DFT results

NpOSe [P4/nmm], (100) surface, 3.8 Å film
functional: SOGGA
largest single-site spin moment (m_max): 3.205 Bohr magnetons